Simulation summary

Formula  Space group  Case  Functional  Remark  Energy of substitution [eV]
BeHgS2  #160  Sb_{Hg}, 1 out of 13  LDA  doubtful: it includes the strain energy of another functional's geometry  1.23
ilmenite-type ZnTiO3  R-3  Na substituting for Ti, 1 in 8  SevenNet-0 (machine-learned potential)  -  9.33